LiTaTeO6 (R3) by derived from HSE06, and from the study of self-trapping (r2SCAN, with the carrier's self-interaction removed), with any spin-orbit correction -> computed Eg (incl. any SOC shift) − small electron polaron level depth 2.89 eV
Bi2Mg5NiO9 (Aem2, orthorhombic) by r2SCAN+U -> D_calc 6.27 g/cm^3, decomposition energy (negative if stable) 54 meV per atom